formula; symmetry; case; functional; calculated E_g [eV]
Au2Nb3Ta; Amm2, no. 38; lattice fixed to that of TaMo3Au2; HISS; 0.0